1. TiSi7C8 [P3m1, no. 156]: DFT (LDA) lowest optical phonon at the zone centre (negative if imaginary) 63.23 cm⁻¹, mean electronic relative permittivity 8.574, long-wavelength refractive index (mean over directions) 2.928
2. NbWCN [Pmm2], -1.5% biaxial strain in the (010) plane: PET-OMat-S (machine-learned potential) lowest optical phonon at the zone centre (negative if imaginary) 203.1 cm⁻¹
3. ZrTiGe2 [P4/mmm]: DFT-PBE lowest optical phonon at the zone centre (negative if imaginary) 89.71 cm⁻¹
4. Y2Te2S [R-3m]: DFT (LDA) lowest optical phonon at the zone centre (negative if imaginary) 55.15 cm⁻¹
5. chalcopyrite MgGeP2: DFT-PBE lowest optical phonon at the zone centre (negative if imaginary) 106.0 cm⁻¹, mean electronic relative permittivity 9.544, long-wavelength refractive index (mean over directions) 3.089
6. 3C-AlN, (111) biaxial strain, ε∥ = +2%, ε⊥ = 0: MEAM (force field) lowest optical phonon at the zone centre (negative if imaginary) 738.0 cm⁻¹
7. ScInO3 [R3c, no. 161], -3% (0001) biaxial strain: PET-OMAD-S (machine-learned potential) lowest optical phonon at the zone centre (negative if imaginary) 142.0 cm⁻¹
8. Ga3PAsSb [Imm2, no. 44]: DFT-PBEsol lowest optical phonon at the zone centre (negative if imaginary) 56.46 cm⁻¹
9. β-Si3N4 [P63/m, no. 176], ε_[1-100] = -3%, uniaxial: vdW-DF-cx lowest optical phonon at the zone centre (negative if imaginary) 153.7 cm⁻¹
10. In2WO6 [P42/mnm]: PET-MAD-S 1.6 (machine-learned potential) lowest optical phonon at the zone centre (negative if imaginary) 68.53 cm⁻¹
11. MgZnO2 [R-3m], +1.2% biaxial strain in the (0001) plane: DFT-PBEsol lowest optical phonon at the zone centre (negative if imaginary) 159.7 cm⁻¹, mean electronic relative permittivity 4.077, long-wavelength refractive index (mean over directions) 2.019, birefringence (extraordinary less ordinary index) -0.030
12. Cs2Sr2Cl3I3 [P-4m2]: DFT-PBE lowest optical phonon at the zone centre (negative if imaginary) -25.18 cm⁻¹, mean electronic relative permittivity 2.806, long-wavelength refractive index (mean over directions) 1.675, birefringence (extraordinary less ordinary index) 0.003